Computed values

Within LDA, the (11-20) surface plane of Nb3TiC2P2 (space group P3m1, no. 156) (6.5 Å film) is found to have a vacuum work function of 4.2 eV.
The (100) surface of TmZnSn2 (space group P4/nmm) (4.4 Å film) was studied in PBEsol, where its vacuum work function equals 3.6 eV.
A 2D sheet of MoTaS2Se2 (space group P2/m, no. 10) (1 layer) was studied in HSE06+D3(BJ) (remark: doubtful), where its vacuum work function equals 6.0 eV.
The (100) surface plane of Ca4Sb2N (space group I4/mmm, no. 139) (9.5 Å film) was studied in r2SCAN+SOC, where its vacuum work function equals 4.0 eV.
Within HSE06, an As atom occupying a Se lattice site (next to 1 Nb and 2 Ti) in a sheet of niobium titanium selenide Nb2TiSe6 (1 in 18) (remark: doubtful) is found to have a vacuum work function of 5.1 eV.
Within PBEsol, the (100) surface plane of intermetallic CaMg2Zn9 (space group C2/m, no. 12) (8.5 Å film) is found to have a vacuum work function of 4.2 eV.
Within r2SCAN+SOC, a (0001) slab of dihafnium selenide (about 12 Å thick, with Zr for the outermost Hf) is found to have a vacuum work function of 4.2 eV.
Within HSE06, the (10-10) surface plane of calcium palladium indium germanide Ca3PdIn3Ge2 (space group P-62m, no. 189) (12.6 Å film) is found to have a vacuum work function of 3.3 eV.
Within r2SCAN+D3(BJ), a 2D sheet of ReMoS3Te (space group Pm, no. 6) (1 layer) (remark: doubtful) is found to have a vacuum work function of 3.9 eV.
Within HISS, the (001) surface plane of hafnium monoboride (space group Cmcm, no. 63) (8.0 Å film) is found to have a vacuum work function of 3.4 eV.
The (110) surface plane of yttrium rhodium antimonide YRhSb (space group F-43m, no. 216) (6.9 Å film) was studied in N12, where its vacuum work function equals 3.2 eV.
Within r2SCAN+rVV10, the (100) surface plane of intermetallic VCr7 (space group I4/mmm, no. 139) (4.0 Å film) is found to have a vacuum work function of 4.8 eV.